Simulation summary

DFT (PBEsol) run on CdMgTe4Zn2 (Amm2), In_Zn center, 1 in every 8 substituted finished: energy of substitution = 0.95 eV
DFT (r2SCAN) run on Cd3SeTe4Zn2(11-20) surface (R3m), t_film = 6.6 Å finished: surface formation energy = 0.30 J m⁻²
DFT (r2SCAN) run on AgSbS (Pnma), (100) surface, 18.5 Å film finished: electron affinity χ = 4.38 eV
r2SCAN+rVV10 run on Cs2MnSe2 (Ibam) (remark: not the ground state) finished: largest local spin magnetic moment μ_spin = 4.450 μ_B
HSEsol run on Cu2SnS3 (Cmc21), (110) surface, 11.4 Å film finished: electron affinity χ = 4.62 eV
SCAN+rVV10 run on BaO, slab model of the (10-10) surface, thickness of about 8 Å, with substitution of the outermost Ba by Ca finished: valence band maximum below the vacuum level = 3.83 eV
DFT (r2SCAN) run on Al4CoFe2 (I4/mmm), Ni_Al center, 1 in every 16 substituted finished: energy of substitution = 1.69 eV
DFT (r2SCAN) run on Cu2P3Zr2 (P-1) finished: near-Fermi-level density of states (DOS, window half-width ≈ 0.4 eV) = 0.343 states/eV per atom